a single Zr adatom on Al(110) by DFT (PBEsol) (remark: the same calculation in r2SCAN+rVV10 missed its lab check on barriers; the adatom is metastable, as it's lower once it enters or rearranges the surface) => hopping diffusion barrier along the second easiest direction 2.078 eV, energy barrier for the exchange mechanism with a surface atom 0.070 eV